Computed values

When BaPb (space group Cmcm) (+1.6% biaxial strain in the (001) plane) is calculated with DFT-PBEsol, the electronic DOS in a window of about ±0.2 eV centered on the Fermi energy is 0.454 states/eV per atom, the strain energy is 3.550 meV per atom and the mean in-plane stress (negative in compression) is 0.846 GPa.
We ran revTPSS on Mo$_{4}$AlC$_{3}$ (space group P6$_{3}$/mmc) (+3% uniaxial strain along [11-20]) and found that its electronic DOS in a window of about ±0.4 eV centered on the Fermi energy is 0.619 states/eV per atom.